{"formula": "CaLa₂CrO₆", "sg": "R-3, No. 148", "xc": "rMS-RPBEl", "remark": "doubtful: the run may have ended in a false, metastable or unconverged electronic or spin state", "N(E) within ~0.4 eV of EF [states/eV per atom]": 0.348}
{"formula": "B2 PdCu", "case": "Ga(Cu) center, 3.7% Ga substitution", "xc": "PBEsol", "remark": "doubtful", "N(E) within ~0.4 eV of EF [states/eV per atom]": 0.863}
{"formula": "SrNiCuGa", "sg": "R3m, No. 160", "case": "Ba(Sr) center, sublattice concentration 1/8", "xc": "r2SCAN+rVV10", "N(E) within ~0.4 eV of EF [states/eV per atom]": 0.511}
{"formula": "MnCo2Sn", "sg": "Fm-3m", "case": "Li substituting for Co, 25% Li", "xc": "AM05", "N(E) within ~0.4 eV of EF [states/eV per atom]": 0.542, "spin polarization near the Fermi level [%]": 11.47, "total spin magnetic moment of the cell [μ_B]": 8.809, "maximum local spin moment [μ_B]": 3.177}
{"formula": "AlB2-type tantalum diboride", "case": "vanadium atom occupying a tantalum lattice site, sublattice concentration 1/8", "xc": "PBEsol", "N(E) within ~0.4 eV of EF [states/eV per atom]": 0.319}
{"formula": "YCuBC", "sg": "P4/nmm", "case": "Ni substituting for Cu, 1 in 8", "xc": "HSE06", "N(E) within ~0.4 eV of EF [states/eV per atom]": 0.196}
{"formula": "dizirconium silicide (Zr₂Si)", "sg": "I4/mcm, No. 140", "case": "Ir(Zr) center, sublattice concentration 1/16", "xc": "TM", "N(E) within ~0.4 eV of EF [states/eV per atom]": 0.605}
{"formula": "PbO2", "sg": "Pnma", "xc": "PBEsol", "remark": "doubtful: the average over energy may be far from the value at the Fermi level itself, and can even change the other way", "N(E) within ~0.4 eV of EF [states/eV per atom]": 0.572}
{"formula": "TiFePt₂", "sg": "P4/mmm, No. 123", "case": "neutral Fe(Ti) center, 32-atom supercell", "xc": "r2SCAN", "remark": "doubtful", "N(E) within ~0.4 eV of EF [states/eV per atom]": 0.439, "spin polarization near the Fermi level [%]": -57.58, "total spin magnetic moment of the cell [μ_B]": 21.25, "maximum local spin moment [μ_B]": 3.306}
{"formula": "La₃Au₃Al₅Ga", "sg": "Cm, No. 8", "xc": "PBEsol", "N(E) within ~0.4 eV of EF [states/eV per atom]": 0.522, "LaAuGa₂–LaAuAl₂ mixing energy (R-3m endmembers as reference) [meV atom⁻¹]": 0.825}
{"formula": "PtPd₃Ga₄", "sg": "R3, No. 146", "case": "Zn(Ga) center (next to 6 Ga, 6 Pd and 1 Pt), sublattice concentration 1/16", "xc": "r2SCAN", "remark": "doubtful: the k-mesh, or the interpolation on it, may be too coarse", "N(E) within ~0.4 eV of EF [states/eV per atom]": 0.308}
{"formula": "Co₂AlGe", "sg": "Fm-3m, No. 225", "xc": "PBEsol", "N(E) within ~0.4 eV of EF [states/eV per atom]": 0.497, "spin polarization near the Fermi level [%]": 16.69, "maximum local spin moment [μ_B]": 0.629}
{"formula": "U₂RuGa₈", "sg": "P4/mmm, No. 123", "case": "In(Ga) center (site 2 of 3), 12.5% In substitution", "xc": "HSE06", "remark": "not the ground state", "N(E) within ~0.4 eV of EF [states/eV per atom]": 0.324, "spin polarization near the Fermi level [%]": -4.21, "total spin magnetic moment of the cell [μ_B]": 5.39, "maximum local spin moment [μ_B]": 2.325}
{"formula": "copper germanium sulfide (Cu₂GeS₃)", "sg": "Imm2, No. 44", "case": "N(S) center (next to 3 Cu and 1 Ge), sublattice concentration 1/15", "xc": "PBEsol", "N(E) within ~0.4 eV of EF [states/eV per atom]": 0.220}
{"formula": "Sc₆RuTe₂", "sg": "P31m, No. 157", "xc": "optPBE-vdW", "N(E) within ~0.4 eV of EF [states/eV per atom]": 0.996}
{"formula": "Sn2SiGe3", "sg": "I-4m2", "case": "neutral Ge vacancy (next to 4 Sn), 30-atom cell", "xc": "HSE06", "N(E) within ~0.4 eV of EF [states/eV per atom]": 0.106}
{"formula": "CrB-type nickel monoboride", "case": "In(Ni) center, sublattice concentration 1/12", "xc": "PBEsol", "N(E) within ~0.4 eV of EF [states/eV per atom]": 0.402}
{"formula": "Rh₄NiAuGa₂", "sg": "P4/mmm, No. 123", "xc": "PBEsol", "N(E) within ~0.4 eV of EF [states/eV per atom]": 1.039, "spin polarization near the Fermi level [%]": -8.27, "maximum local spin moment [μ_B]": 0.684}
{"formula": "Ti₂Pd₉Al", "sg": "P4/mmm, No. 123", "case": "Pb(Al) center, sublattice concentration 1/4", "xc": "PBEsol", "N(E) within ~0.4 eV of EF [states/eV per atom]": 0.446}
{"formula": "PtSeTe", "sg": "P3m1", "case": "Fe substituting for Pt (site 2 of 4), 6.25% Fe", "xc": "optB88-vdW", "N(E) within ~0.4 eV of EF [states/eV per atom]": 0.385, "spin polarization near the Fermi level [%]": -5.92, "total spin magnetic moment of the cell [μ_B]": 0.436, "maximum local spin moment [μ_B]": 0.487}
{"formula": "Zr3Ti2Sb3", "sg": "P63/mcm", "case": "W substituting for Ti, 1 in 8", "xc": "HISS", "N(E) within ~0.4 eV of EF [states/eV per atom]": 0.606}
{"formula": "Ti4AuAg", "sg": "P4/mmm", "xc": "WC", "N(E) within ~0.4 eV of EF [states/eV per atom]": 0.791}
{"formula": "Ca2Au3Sn2", "sg": "C2/m", "case": "neutral Sn vacancy (13-fold site), 42-atom cell", "xc": "HSE06", "N(E) within ~0.4 eV of EF [states/eV per atom]": 0.259}
{"formula": "MnAg₃Se₄", "sg": "I-42m, No. 121", "case": "Re(Mn) center, sublattice concentration 1/4", "xc": "PBEsol", "N(E) within ~0.4 eV of EF [states/eV per atom]": 0.425, "spin polarization near the Fermi level [%]": 45.96, "total spin magnetic moment of the cell [μ_B]": 7.966, "maximum local spin moment [μ_B]": 2.956}
{"formula": "Zr₂Pt₃Si₄", "sg": "P2₁/c, No. 14", "case": "neutral V(Si) center (11-fold site), 36-atom supercell", "xc": "HSE06", "remark": "doubtful: the cells may differ in a second way, such as a distortion that only some of them made, so their differences needn't come from the stated change", "N(E) within ~0.4 eV of EF [states/eV per atom]": 0.309}
{"formula": "NbRhSi", "sg": "Pnma, No. 62", "case": "neutral V(Rh) center, 24-atom supercell", "xc": "r2SCAN+SOC", "N(E) within ~0.4 eV of EF [states/eV per atom]": 0.450}
{"formula": "TiV₂Si₆", "sg": "C222, No. 21", "xc": "r2SCAN+rVV10", "N(E) within ~0.4 eV of EF [states/eV per atom]": 0.348}
{"formula": "MgLaRu₂Ge₂", "sg": "P4mm, No. 99", "xc": "MS1", "N(E) within ~0.4 eV of EF [states/eV per atom]": 0.400}
{"formula": "Zr₅Se₃S", "sg": "Cm, No. 8", "xc": "r2SCAN", "N(E) within ~0.4 eV of EF [states/eV per atom]": 0.609, "Zr₅Se₄–Zr₅S₄ mixing energy (I4/m endmembers as reference) [meV atom⁻¹]": 0.898}
{"formula": "W₅MoIr₅Cu", "sg": "Pm, No. 6", "case": "Re(W) center (site 5 of 5), sublattice concentration 1/10", "xc": "LDA", "N(E) within ~0.4 eV of EF [states/eV per atom]": 0.588}
{"formula": "YIrGa", "sg": "Pnma, No. 62", "case": "Ti(Y) center, sublattice concentration 1/8", "xc": "HSE06", "N(E) within ~0.4 eV of EF [states/eV per atom]": 0.420}
{"formula": "Ir₃RhSi₄", "sg": "Pm, No. 6", "case": "neutral Irᵢ center, 32-atom supercell", "xc": "HSE06", "remark": "doubtful: a label or description may not fit the structure that was computed", "N(E) within ~0.4 eV of EF [states/eV per atom]": 0.233}